Computed values

Formula & Case & Method & Remark & Result \\
\hline
bare W(110) surface & trichloro(cyclopentadienyl)hafnium adsorbed on a full inhibitor layer of bis(dimethylamino)dimethylsilane (bound by SiMe2(NMe2)2 → SiC4H12N* + C2H6N*; 1.3 per nm²), less one molecule per cell,, A = 1.48 nm² per cell & transition-state theory on r2SCAN+rVV10 & not checked against measurements; the inhibitors move aside, over an unknown barrier; with estimated vibrations & E$_a$(molecular desorption, 250 °C) in the Arrhenius rate law 2.25 eV; log10(ν$_{des}$ / s⁻¹) for desorption of the intact molecule at 250 °C 18.7; lg(k$_{des}$/s⁻¹), molecular desorption, T = 150 °C -8.2; lg(k$_{des}$/s⁻¹), molecular desorption, T = 250 °C -3.0; lg(k$_{des}$/s⁻¹), molecular desorption, T = 350 °C 0.4 \\
bare Mo(110) & MoO2Cl2 adsorbed on a full inhibitor layer of methanethiol (bound by MeSH → CH3S* + ½ H2; 7.8 per nm²), 1.54 nm² cell & transition-state theory on optB88-vdW//r2SCAN+rVV10 & not checked against measurements; the adsorbed precursor is ionized, so this holds only at about one per cell; with estimated vibrations & E$_a$(molecular desorption, 400 °C) in the Arrhenius rate law 1.00 eV; lg(k$_{des}$/s⁻¹), molecular desorption, T = 250 °C 6.7; lg(k$_{des}$/s⁻¹), molecular desorption, T = 400 °C 8.9; lg(k$_{des}$/s⁻¹), molecular desorption, T = 550 °C 10.3 \\
bare Ru(0001) & tetraisopropoxohafnium adsorbed on a full inhibitor layer of aniline (bound by aniline → C6H6N* + ½ H2; 1.9 per nm²), less one molecule per cell,, 1.57 nm² cell & transition-state theory on r2SCAN+rVV10 & not checked against measurements; with estimated vibrations & E$_a$(molecular desorption, 250 °C) in the Arrhenius rate law 2.90 eV; log10(ν$_{des}$ / s⁻¹) for desorption of the intact molecule at 250 °C 21.6; lg(k$_{des}$/s⁻¹), molecular desorption, T = 150 °C -13.0; lg(k$_{des}$/s⁻¹), molecular desorption, T = 250 °C -6.4; lg(k$_{des}$/s⁻¹), molecular desorption, T = 350 °C -1.9 \\
a-HfO$_2$ with an OH site density of 6.7 sites/nm² & diethyl disulfide adsorbed, A = 1.19 nm² per cell & transition-state theory on ωB97M-V//r2SCAN+rVV10 & not checked against measurements; one patch of a glass that a learned potential made & E$_a$(molecular desorption, 250 °C) in the Arrhenius rate law 1.22 eV; lg(k$_{des}$/s⁻¹), molecular desorption, T = 150 °C 2.7; lg(k$_{des}$/s⁻¹), molecular desorption, T = 250 °C 5.5; lg(k$_{des}$/s⁻¹), molecular desorption, T = 350 °C 7.4; lg(k$_{des}$/s⁻¹), molecular desorption, T = 450 °C 8.7 \\
clean C54-TiSi$_2$(001) & tetrakis(dimethylamido)hafnium adsorbed on a full inhibitor layer of pyridine (bound by pyridine → C5H4N* + H*; 3.8 per nm²), less one molecule per cell,, A = 1.57 nm² per cell & transition-state theory on rev-vdW-DF2//r2SCAN+rVV10 & not checked against measurements; the slab has a lower form; with estimated vibrations & E$_a$(molecular desorption, 250 °C) in the Arrhenius rate law 0.72 eV; lg(k$_{des}$/s⁻¹), molecular desorption, T = 150 °C 10.5; lg(k$_{des}$/s⁻¹), molecular desorption, T = 250 °C 12.2 \\
a-Si$_3$N$_4$ with an areal density of 4.3 per nm² for NH$_2$ and 4.3 per nm² for NH & bis(ethylcyclopentadienyl)ruthenium adsorbed on a full inhibitor layer of trichloro(propyl)silane (bound by Si(nPr)Cl3 + H* → SiC3H7Cl2* + HCl; 2.6 per nm²), less one molecule per cell,, A = 1.16 nm² per cell & transition-state theory on ωB97M-V//r2SCAN+rVV10 & not checked against measurements; one patch of a glass that a learned potential made; the slab has a lower form; with estimated vibrations & E$_a$(molecular desorption, 250 °C) in the Arrhenius rate law 0.77 eV; lg(k$_{des}$/s⁻¹), molecular desorption, T = 150 °C 9.0; lg(k$_{des}$/s⁻¹), molecular desorption, T = 250 °C 10.8; lg(k$_{des}$/s⁻¹), molecular desorption, T = 350 °C 12.0 \\
a-SiO$_2$ with an OH site density of 4.1 sites/nm² & B2H6 adsorbed, A = 1.45 nm² per cell & transition-state theory on rev-vdW-DF2//r2SCAN+rVV10 & not checked against measurements; one patch of a glass that a learned potential made; the slab has a lower form & E$_a$(molecular desorption, 250 °C) in the Arrhenius rate law 0.28 eV; lg(k$_{des}$/s⁻¹), molecular desorption, T = 150 °C 11.2; lg(k$_{des}$/s⁻¹), molecular desorption, T = 250 °C 11.9; lg(k$_{des}$/s⁻¹), molecular desorption, T = 350 °C 12.3; lg(k$_{des}$/s⁻¹), molecular desorption, T = 450 °C 12.5 \\
a-Ta$_2$O$_5$ with an OH site density of 4.7 sites/nm² & tetrakis(dimethylamido)hafnium adsorbed, A = 1.27 nm² per cell & transition-state theory on rev-vdW-DF2//r2SCAN+rVV10 & not checked against measurements; one patch of a glass that a learned potential made; the slab has a lower form & E$_a$(molecular desorption, 250 °C) in the Arrhenius rate law 1.68 eV; lg(k$_{des}$/s⁻¹), molecular desorption, T = 150 °C 2.8; lg(k$_{des}$/s⁻¹), molecular desorption, T = 250 °C 6.7; lg(k$_{des}$/s⁻¹), molecular desorption, T = 350 °C 9.2; lg(k$_{des}$/s⁻¹), molecular desorption, T = 450 °C 11.1 \\
clean (100)-oriented TiN surface & RuO4 adsorbed on a full inhibitor layer of butylamine (bound by BuNH2 → C4H10N* + ½ H2; 5.6 per nm²), A = 1.78 nm² per cell & transition-state theory on optB88-vdW//r2SCAN+rVV10 & not checked against measurements; with estimated vibrations & E$_a$(molecular desorption, 250 °C) in the Arrhenius rate law 2.13 eV; lg(k$_{des}$/s⁻¹), molecular desorption, T = 150 °C -7.6; lg(k$_{des}$/s⁻¹), molecular desorption, T = 250 °C -2.7; lg(k$_{des}$/s⁻¹), molecular desorption, T = 350 °C 0.5 \\
a-Al$_2$O$_3$ with an OH site density of 7.2 sites/nm² & HfCl4 adsorbed on a full inhibitor layer of acetylacetone (enol) (bound by Hacac + OH* → C5H7O2* + H2O; 3.6 per nm²), A = 1.11 nm² per cell & transition-state theory on r2SCAN+rVV10 & not checked against measurements; one patch of a glass that a learned potential made; the slab has a lower form; with estimated vibrations & E$_a$(molecular desorption, 250 °C) in the Arrhenius rate law 1.51 eV; log10(ν$_{des}$ / s⁻¹) for desorption of the intact molecule at 250 °C 17.0; lg(k$_{des}$/s⁻¹), molecular desorption, T = 150 °C -1.0; lg(k$_{des}$/s⁻¹), molecular desorption, T = 250 °C 2.5; lg(k$_{des}$/s⁻¹), molecular desorption, T = 350 °C 4.8 \\
hydroxylated m-ZrO$_2$(-111) with 4.5 bridging OH/nm² & dicarbonyl(methylcyclopentadienyl)(nitrosyl)molybdenum adsorbed, A = 1.33 nm² per cell & transition-state theory on rev-vdW-DF2//r2SCAN+rVV10 & not checked against measurements & E$_a$(molecular desorption, 250 °C) in the Arrhenius rate law 0.71 eV; lg(k$_{des}$/s⁻¹), molecular desorption, T = 150 °C 10.5; lg(k$_{des}$/s⁻¹), molecular desorption, T = 250 °C 12.1 \\
OH-terminated wz-CoO(0001), 5.7 bridge-bonded OH per nm², a model for cobalt's native oxide & H2O adsorbed on a full inhibitor layer of aniline (bound by aniline + OH* → C6H6N* + H2O; 3.6 per nm²), A = 1.40 nm² per cell & transition-state theory on rev-vdW-DF2//r2SCAN+rVV10 & r2SCAN+rVV10 missed its lab check on layers' densities and losses; includes a rearrangement of the surface; this method nearly closes the oxide's gap & E$_a$(molecular desorption, 250 °C) in the Arrhenius rate law 0.70 eV; lg(k$_{des}$/s⁻¹), molecular desorption, T = 150 °C 8.7; lg(k$_{des}$/s⁻¹), molecular desorption, T = 250 °C 10.3; lg(k$_{des}$/s⁻¹), molecular desorption, T = 350 °C 11.4; lg(k$_{des}$/s⁻¹), molecular desorption, T = 450 °C 12.2 \\